Simulation summary

Formula & Space group & System & Theory & Remark & Substitution energy [eV] \\
\hline
Ni$_5$InP & P4/mmm, #123 & $\mathrm{Co_{Ni}}$ (12-fold site), substitution level 1/20 & SOGGA & - & 0.66 \\
ordered HfS$_{1.5}$Se$_{0.5}$ & - & $\mathrm{Te_{Se}}$ in a sheet, substitution level 1/6 & MS0 & doubtful: it includes the strain energy of another functional's geometry & 0.92 \\
Sn$_3$Ge$_4$ & P-1, #2 & $\mathrm{Sb_{Sn}}$ (site 3 of 3), substitution level 1/12 & DFT (PBEsol) & doubtful & 0.50 \\
YIrZn & P31m, #157 & $\mathrm{Cd_{Zn}}$, substitution level 1/9 & r²SCAN+SOC & doubtful: it includes the strain energy of another functional's geometry & 0.42 \\
Sr$_5$Pt$_2$Sn & Fmmm, #69 & $\mathrm{Ag_{Pt}}$, substitution level 1/8 & BEEF-vdW & doubtful: it includes the strain energy of another functional's geometry & 1.45 \\
La$_2$IrIn$_8$ & Cmmm, #65 & $\mathrm{Sr_{La}}$, substitution level 1/6 & DFT (PBEsol) & - & 0.79 \\
La2Rh3CuGa4 & P-4m2 & Sn substituting for Ga (site 2 of 3), 1 in 16 & DFT (PBEsol) & - & 0.19 \\
FePt$_3$ & P4/mmm, #123 & $\mathrm{W_{Fe}}$, substitution level 1/8 & PET-OMat-S (machine-learned potential) & - & -0.31 \\
TaNi$_9$Sb$_2$ & P4/mmm, #123 & $\mathrm{Nb_{Ta}}$, substitution level 1/4 & DFT (PBEsol) & - & 0.29 \\
Nb$_6$C$_3$N & R3, #146 & $\mathrm{Ge_{C}}$ (site 1 of 3), substitution level 1/12 & MS-B86bl & doubtful: it includes the strain energy of another functional's geometry & 3.32 \\
BaZrO3 & I4/mcm & Y substituting for Ba, 1 in 8 & DFT-LDA & doubtful: it includes the strain energy of another functional's geometry & 1.22 \\
BiIrTi$_{6}$ & Pm$\bar{3}$ & Cu replacing Ir (CuIr), sublattice concentration 1/4 & PET-OMat-S (machine-learned potential) & - & 2.01 \\
Hf$_3$Ge$_2$ & P4/mbm, #127 & $\mathrm{Mn_{Hf}}$ (6-fold site), substitution level 1/18 & HSE06 hybrid DFT & doubtful: it includes the strain energy of another functional's geometry & 1.87 \\
LaAg4Zn & F-43m & Li substituting for Ag, 1 in 16 & BEEF-vdW & doubtful: it includes the strain energy of another functional's geometry & -0.43 \\
Ti$_2$MoPd & P4/mmm, #123 & $\mathrm{Re_{Mo}}$, substitution level 1/8 & DFT (PBEsol) & - & -0.60 \\
MgAl2Se4 & I-42m & As substituting for Se, 1 in 20 & DFT-LDA & doubtful: it includes the strain energy of another functional's geometry & 2.05 \\
ThMn$_{12}$ & I4/mmm, #139 & $\mathrm{Mo_{Mn}}$ (14-fold site), substitution level 1/24 & optPBE-vdW & doubtful: it includes the strain energy of another functional's geometry & 0.05 \\
Hf$_2$Ge & I4/mcm, #140 & $\mathrm{Ga_{Ge}}$, substitution level 1/8 & r2SCAN meta-GGA & - & 0.58 \\
infinite-layer SrCuO$_2$ & - & $\mathrm{Sc_{Sr}}$, substitution level 1/8 & DFT (PBEsol) & - & -1.64 \\
kesterite Cu$_2$ZnSnS$_4$ & - & $\mathrm{Hf_{Zn}}$, substitution level 1/5 & HSE06 hybrid DFT & doubtful: it includes the strain energy of another functional's geometry & 0.67 \\
Ti$_8$GaC$_4$ & C2/m, #12 & $\mathrm{Ta_{Ti}}$ (site 2 of 2), substitution level 1/16 & DFT (PBEsol) & doubtful: it relaxed to a cell whose proportions differ from the given one's by over 8% & 0.17 \\
RbHS & R3m, #160 & $\mathrm{Cs_{Rb}}$, substitution level 1/12 & rev-vdW-DF2 & - & 0.00 \\
Ti4RuAlN2 & P-6m2 & Ir substituting for Ru, 1 in 4 & MS0 & doubtful: it includes the strain energy of another functional's geometry & -0.71 \\
YAuOSe & Cmme, #67 & $\mathrm{S_{O}}$, substitution level 1/8 & SevenNet-l3i5 (machine-learned potential) & - & 3.91 \\